HSE06 run on Cu2CdSiSe0.417S3.583 in Pmn21, chemically disordered alloy finished: theoretical fundamental gap including spin–orbit effects = 2.25 eV, theoretical band-gap bowing = 0.00 eV
HSE06 run on germanium-I, Bi on a lattice site neighboring P on a lattice site finished: E(+2/0) - E_VBM = 0.28 eV, E_CBM - E(+2/0) = 0.47 eV
r2SCAN+rVV10 run on W(Te0.3665Se0.6335)2 in P63/mmc, chemically disordered alloy finished: ⟨d_NN(W–Te)⟩ = 2.71 angstrom, ⟨d_NN(W–Se)⟩ = 2.54 angstrom
r2SCAN with HSE06 band edges run on orthorhombic SrCaSn in Pnma, native Ca interstitial, under the most favorable growth conditions for the defect (remark: further charges may be stable) finished: E_form (E_F at midgap) = 1.76 eV
HSE06 run on wurtzite zinc oxide, Ag on the Zn site neighboring S on the O site finished: E_bind (positive if bound) for (Ag_{Zn}-S_{O})^{0} from Ag_{Zn}^{0} + S_{O}^{0} = 0.61 eV, E_bind (positive if bound) for (Ag_{Zn}-S_{O})^{-1} from Ag_{Zn}^{-1} + S_{O}^{0} = 0.18 eV
r²SCAN run on tetragonal HfZrAu in I4mm, (001) surface plane, outermost layer Au, subsurface Hf finished: vacuum work function = 4.60 eV
r2SCAN+rVV10 run on Cu2Cd0.2Zn0.8GeTe4 in I-42m, chemically disordered alloy finished: average volume per atom = 27.0 Å³/atom
r2SCAN with HSE06 band edges run on perovskite strontium hafnium sulfide, Nb on the Hf site (remark: further charges may be stable) finished: number of unpaired spins in charge state +1 = 0.00, number of unpaired spins in charge state 0 = 1, number of unpaired spins in charge state -1 = 2, number of unpaired spins in charge state -2 = 3
r²SCAN run on Nb2Te3O11 in P21212, (010) surface, ending in O over Te finished: surface formation energy = 0.76 J/m²
r²SCAN run on tetragonal MgGa2SnN4 in I-42m, (101) surface plane, outermost layer half a layer of Mg, subsurface N finished: surface formation energy = 2.36 J/m²
r2SCAN with HSE06 band edges run on CuAl3As2Se2 in P-4m2, interstitial H, in the growth that favours it most finished: formation energy at the VBM for charge state +1 = 1.07 eV, formation energy at the VBM for charge state -1 = 2.82 eV
r²SCAN run on YSnF7 in P21/c, (001) surface, ending in F over F, F (out of SnF), Sn (out of SnF) and 2 F, from the bulk band edges finished: electron affinity (EA) = 5.05 eV